Computed values

DD-RSH-CAM gives v_S in Cd3Se2S in No. 9 (remark: further charges may be stable) a (2+/0) defect level above the top of the valence band of 1.49 eV and a (2+/0) defect level below the bottom of the conduction band of 0.71 eV.
r²SCAN with HSE06 band edges gives Se_S in FePS in No. 14 (in the growth that favours it most) (remark: further charges may be stable) a formation energy (EF = Eg/2) of 0.51 eV.
r²SCAN predicts that a (10-10)-oriented CePt2B surface in No. 180 (2 Pt termination above CeB and, on the other side, Pt termination above Ce2B2) has a mean surface excess energy per unit area of 1.58 J/m² and an isotropic part of the mean tensile surface stress of 1.0 N/m.
DD-RSH-CAM predicts that P_S in Rb2S2 in No. 189 (site 4h at 1/3 2/3 0.18) has a (+/0) defect level above the top of the valence band of 1.16 eV, a (+/0) defect level below the bottom of the conduction band of 3.14 eV, a (0/−) defect level above the top of the valence band of 2.88 eV and a (0/−) defect level below the bottom of the conduction band of 1.42 eV.
r²SCAN with HSE06 band edges gives v_Ba in BaSr2GaO4F in No. 140 a free-to-bound emission linewidth at 300 K (electron capture in charge state -1) of 0.69 eV.
DD-RSH-CAM predicts that Mg on Al's site in Ga3AlP4 in P-43m has a (0/−) defect level above the top of the valence band of 0.08 eV and a (0/−) defect level below the bottom of the conduction band of 2.30 eV.
r²SCAN with HSE06 band edges gives Br on S's site in BiGa2S4 in P4/nnc (in the growth that favours it most) (remark: further charges may be stable) an E_f(q = +1, EF = E_VBM) of -1.05 eV and an E_f(q = -1, EF = E_VBM) of 3.50 eV.
r²SCAN predicts that a (10-11)-oriented SrIr2P2 surface in No. 154 (a half layer of Ir termination above P, Ir and P, from the bulk band edges) has an E_vac − E_CBM of 3.84 eV.
PBE0 gives C on O's site next to interstitial F in monoclinic ZrO2 in P21/c (remark: C_O–F_i can rearrange into a lower defect; F_i can rearrange into a lower defect) a pair binding energy for C_O^2- + F_i^- -> (C_O-F_i)^3- (energy cost of separating the pair) of -0.15 eV.
RPA+ on r²SCAN's orbitals gives calcium interstitial migration in hexagonal BN (q = +2) (remark: this method missed its lab check) a migration energy barrier Em within the (0 0 1) plane of 0.40 eV.
r²SCAN gives a dilute Al dopant in orthorhombic CoSe2 (remark: it replaces Co; with a chemical potential of -1.01 eV for the replaced atom) a solution energy relative to the elemental solute of -1.54 eV.
r²SCAN gives a neutral W vacancy in WNi4 in I4/m (W-rich) a formation energy before geometry optimization of 3.51 eV.
r²SCAN with HSE06 band edges predicts that Zr_Lu in SrLu2O4 in No. 62 (site 4c at 0.08 0.25 0.89) (remark: further charges may be stable) has an E_ZPL (hole capture, initial charge 0) of 4.62 eV, a relaxation energy for hole capture in charge state 0 of 0.98 eV, an average phonon energy for hole capture in charge state 0 of 63 meV, a lower bound on the Huang–Rhys factor S for hole capture in charge state 0 of 15.6, a classical hole capture barrier (q = 0) of 3.35 eV and a PL band maximum ħω_max for radiative capture of a VBM hole in charge state 0 of 3.63 eV.
r²SCAN+U gives a (001)-oriented CaVO3 surface in No. 2 (Ca termination above 3 O) an outward displacement of the outermost Ca atoms relative to the slab centre of -0.42 Å.
r²SCAN predicts that a dilute Sb solute in C49 TiSi2 in Cmcm (remark: it replaces Si) has a ΔH_sol at saturation of 1.58 eV and a solute misfit volume of 11.3 Å³ per solute atom.
r²SCAN gives the (101) surface of β1-NiZn in P4/mmm (ending in NiZn over NiZn) a surface energy of 1.67 J/m².